Calculations on tetragonal BePtLaH (space group P4/nmm, no. 129) with r2SCAN yield a V/N of 16 Å³ per atom.
With r2SCAN, we obtain for tetragonal GaRh₂Nb₂Sb (space group I-42d, no. 122) a density of 8.68 g/cm^3, a signed distance to the hull of all other phases (positive above) of 3 meV atom⁻¹ and a crystal binding energy relative to isolated atoms of 5.47 eV/atom.
Calculations on hexagonal CdSe with HSEsol yield a magnetization M of 0.0 μB/atom.
With r2SCAN+rVV10, we obtain for Ni3TeO6-type ScMn₂SbO₆ a magnetization M of 0.0 μB/atom.
With r2SCAN, we obtain for trigonal BiZnSrH (space group P3m1, no. 156) a theoretical minimum direct band gap of 0.82 eV.
With PBE, we obtain for hexagonal In₂CaP₂ (space group P6₃/mmc, no. 194) an E_f of -0.6 eV/atom.
With r2SCAN, we obtain for trigonal Os₃V₂Si (space group P-3m1, no. 164) a density of 14.68 g/cm^3, a signed distance to the hull of all other phases (positive above) of 12 meV atom⁻¹, a crystal binding energy relative to isolated atoms of 6.78 eV/atom and a density of states at the Fermi level of 0.58 per eV per atom.
With r2SCAN+U, we obtain for orthorhombic CoBeF₄ (space group Cmcm, no. 63) an E_f of -2.9 eV/atom.
With r2SCAN+rVV10, we obtain for rhombohedral GdBrCl (space group R3m, no. 160) a V/N of 28 Å³ per atom.
Calculations on hexagonal PtTbSi (space group P6₃/mmc, no. 194) with PBE yield a density of 10.43 g/cm^3, a signed distance to the hull of all other phases (positive above) of 42 meV atom⁻¹ and a density of states at the Fermi level of 0.85 per eV per atom.
Calculations on tetragonal WBaO₄ (space group I-42m, no. 121) with PBE yield a magnetization M of 0.0 μB/atom.
With PBEsol+DMFT at 600 K, paramagnetic, we obtain for monoclinic ordered CrBr₀.₅Cl₁.₅ (space group Pm, no. 6) (double counting: following, kelvin: 600) a PM-phase electronic gap within DMFT of 1.6 eV, a largest long-lived local moment along one axis in paramagnetic DMFT of 4.0 Bohr magnetons and a largest instantaneous local magnetic moment along one axis from DMFT of 4.04 Bohr magnetons.